{"compound": "intermetallic CoFe", "space_group": "Cmmm, No. 65", "system": "(1 0 0) surface plane, thickness t = 6.9 Å", "method": "GGA-PBE", "work function φ [eV]": 3.34}
{"compound": "K2NaAlAsP", "space_group": "Ima2, No. 46", "method": "GGA-PBE", "mean bond length at the P site for 2-fold coordination [angstrom]": 2.446}
{"compound": "L12 Fe3Ni", "space_group": "Pm-3m, No. 221", "system": "(1 1 1) surface plane, thickness t = 6.0 Å", "method": "PET-OMat-S (machine-learned potential)", "specific surface energy [J/m^2]": 2.22}
{"compound": "ordered CeSn0.5Si0.5O4", "space_group": "I-4m2, No. 119", "method": "GGA-PBE", "crystal density [g/cc]": 5.374, "average nearest-neighbor distance [angstrom]": 1.891, "lattice constant a [angstrom]": 7.176, "cell length c [angstrom]": 6.661, "mean bond length at the Si site for 4-fold coordination [angstrom]": 1.663, "mean bond length at the Sn site for 4-fold coordination [angstrom]": 1.951}
{"compound": "ordered Sn1.5Si0.5GeC", "space_group": "Cmm2, No. 35", "method": "PET-OMat-S (machine-learned potential)", "bulk modulus [GPa]": 71}
{"compound": "Al2CS", "space_group": "R3m", "system": "Cl substituting for S, 1 in 7", "method": "GGA-PBEsol", "lattice constant a [angstrom]": 3.428, "cell length c [angstrom]": 18.21, "mean distance between the dopant and its 4 nearest neighbours [angstrom]": 2.523, "change in cell volume per atom [%]": 0.274}
{"compound": "GaBAl2N4", "space_group": "Pm, No. 6", "method": "r²SCAN", "conduction-band effective mass [mₑ]": 0.35}
{"compound": "ordered Zr0.5Ti0.5Si", "space_group": "Pmc21, No. 26", "method": "GGA-PBE", "near-Fermi-level density of states (DOS, window half-width ≈ 0.4 eV) [states/eV per atom]": 0.367}
{"compound": "cesium scandium gold telluride CsSc3Au2Te6", "space_group": "C2/m, No. 12", "method": "optB88-vdW", "remark": "doubtful: it includes the strain energy of another functional's geometry", "heat of formation [eV per atom]": -0.95}
{"compound": "Sb4SeTe5", "space_group": "C2/m", "method": "HSEsol", "calculated band gap [eV]": 0.18}
{"compound": "ZnWO4 (zinc tungstate)", "space_group": "C2/c, No. 15", "system": "isolated sheet, number of layers: 1", "method": "GGA-PBE", "remark": "doubtful: it includes the strain energy of another functional's geometry", "heat of formation [eV per atom]": -1.94}
{"compound": "KO3Br", "space_group": "R3m, No. 160", "method": "HSEsol", "calculated minimum direct energy gap [eV]": 4.968}
{"compound": "HfZrS2Se2", "space_group": "Cm", "system": "sheet, 2 layers", "method": "PBE+D3(BJ)", "remark": "doubtful", "conduction-band effective mass [mₑ]": 0.37}
{"compound": "TaC (tantalum carbide)", "space_group": "P3m1, No. 156", "system": "neutral tantalum interstitial, 30 atoms per supercell", "method": "GGA-PBE", "largest displacement of a host atom [angstrom]": 0.431}
{"compound": "ordered Mg0.2Zn0.8O", "space_group": "Cm, No. 8", "method": "PBE+D3", "remark": "doubtful: it includes the strain energy of another functional's geometry", "heat of formation [eV per atom]": -1.66}
{"compound": "ordered SnSe1.75S0.25", "space_group": "P1, No. 1", "method": "PBE0", "remark": "doubtful: it includes the strain energy of another functional's geometry", "energy relative to the composition-weighted average of SnS2 and SnSe2 in their I-42d forms [meV atom⁻¹]": 0.745}